Computed values

CaPbF6 (Fm-3m, no. 225), at 6 GPa / HSE / calculated direct band gap: 6.516 eV
Ba2Mg2SeS3 (Pmm2, no. 25), ε_[001] = -1%, uniaxial / HSE / calculated direct band gap: 3.131 eV
Li5TaO5 (C2/m) / HSE / calculated direct band gap: 5.584 eV
CsVOBr3Cl (P1, no. 1), at the lattice parameters of RbVOBr3Cl / DD-PBE0+SOC / calculated direct band gap: 2.642 eV
Ag3TiF7 (R3m, no. 160) / HSE12s / calculated direct band gap: 3.916 eV
LuNbS4 (P2/c) / vdW-DF2 / calculated direct band gap: 0.801 eV
HfZr2S3Se3 (P3m1, no. 156) / TASK / calculated direct band gap: 1.974 eV
YAlN2 (P3m1) / DD-RSH-CAM / calculated direct band gap: 3.869 eV